First-principles data

At the r2SCAN with HSE06 band edges level, Ni(Y) in zircon-type YPO4 shows a charge-state transition level (+/0) referenced to the VBM of 0.53 eV, a charge-state transition level (+/0) under the CBM of 7.29 eV, a charge-state transition level (0/−) referenced to the VBM of 1.21 eV, a charge-state transition level (0/−) under the CBM of 6.61 eV, a charge-state transition level (−/2−) referenced to the VBM of 5.54 eV and a charge-state transition level (−/2−) under the CBM of 2.28 eV.

According to r2SCAN with HSE06 band edges, interstitial O in BaLa2O4 (Fd-3m) has a charge-state transition level (+/0) referenced to the VBM of 0.63 eV, a charge-state transition level (+/0) under the CBM of 4.21 eV, a charge-state transition level (0/2−) referenced to the VBM of 2.30 eV and a charge-state transition level (0/2−) under the CBM of 2.53 eV.

According to r2SCAN with HSE06 band edges, N(O) in ordoñezite (ZnSb2O6) (Wyckoff position 4f (0.31, 0.31, 0)) has a charge-state transition level (0/−) referenced to the VBM of 2.47 eV and a charge-state transition level (0/−) under the CBM of 0.30 eV.

At the r2SCAN with HSE06 band edges level, Al(Ge) in Cu2CdGeSe3S (Cm) shows a charge-state transition level (0/−) referenced to the VBM of 0.04 eV and a charge-state transition level (0/−) under the CBM of 0.98 eV.

According to r2SCAN with HSE06 band edges, Ho(Zn) in Mg3ZnO4 (Cm) (remark: 4f levels left out) has a charge-state transition level (+/0) referenced to the VBM of 4.21 eV and a charge-state transition level (+/0) under the CBM of 0.11 eV.

According to r2SCAN with HSE06 band edges, As(Si) in BeCdSi2P4 (I-4) (Wyckoff position 2d (0, 0.5, 0.75)) has a charge-state transition level (+/0) referenced to the VBM of 1.56 eV, a charge-state transition level (+/0) under the CBM of 0.50 eV, a charge-state transition level (0/−) referenced to the VBM of 1.86 eV and a charge-state transition level (0/−) under the CBM of 0.20 eV.

According to DD-RSH-CAM, C(O) in xenotime ErPO4 (remark: further charges may be stable; 4f levels left out) has a charge-state transition level (4+/2+) referenced to the VBM of 2.98 eV, a charge-state transition level (4+/2+) under the CBM of 7.13 eV, a charge-state transition level (2+/+) referenced to the VBM of 3.24 eV, a charge-state transition level (2+/+) under the CBM of 6.88 eV, a charge-state transition level (+/0) referenced to the VBM of 3.74 eV and a charge-state transition level (+/0) under the CBM of 6.37 eV.

According to HSE06, interstitial Ta in Bi7Ta3O18 (P1) has a charge-state transition level (5+/3+) referenced to the VBM of 2.87 eV, a charge-state transition level (5+/3+) under the CBM of 0.79 eV, a charge-state transition level (3+/+) referenced to the VBM of 2.91 eV and a charge-state transition level (3+/+) under the CBM of 0.75 eV.

At the HSE06 level, Vac(Li) in LiTlNd2Mo4O16 (C2/c) (remark: further charges may be stable; 4f levels left out) shows a charge-state transition level (0/−) referenced to the VBM of 0.61 eV and a charge-state transition level (0/−) under the CBM of 3.20 eV.

According to PBE0, the Sc(Hf)–La(Hf) center in o-HfO2 (Pca21) (remark: the host may rearrange around La_Hf–Sc_Hf(+1); the host may rearrange around La_Hf–Sc_Hf(0)) has a charge-state transition level (+/0) referenced to the VBM of 0.90 eV.

At the HSE06 level, Cu(i) in IrF3 (R-3c) shows a charge-state transition level (+/0) referenced to the VBM of 2.34 eV, a charge-state transition level (+/0) under the CBM of 0.89 eV, a charge-state transition level (0/−) referenced to the VBM of 2.48 eV and a charge-state transition level (0/−) under the CBM of 0.75 eV.

According to DD-RSH-CAM, interstitial W in rhombohedral YOF (R-3m) (remark: further charges may be stable) has a charge-state transition level (2+/+) referenced to the VBM of 5.74 eV, a charge-state transition level (2+/+) under the CBM of 2.79 eV, a charge-state transition level (+/0) referenced to the VBM of 6.89 eV and a charge-state transition level (+/0) under the CBM of 1.65 eV.